Computed values

HSE06 hybrid DFT predicts that SiNI (Pca21) has a calculated minimum direct band gap of 3.56 eV.
GGA-PBE predicts that the Pt2B2N(101) surface (I4/mmm, tetragonal) has a surface energy σ of 1.0 J m-2.
PBEsol predicts that Si: silicon with 1 Ga added and 3 Si removed, structure 4a98e5 has an energy referenced to the starting point of -0.47 eV.
r2SCAN meta-GGA predicts that a neutral O vacancy in cubic BaSnO3 (Pm-3m) has a ΔM_tot per vacancy of 0.00 Bohr magnetons.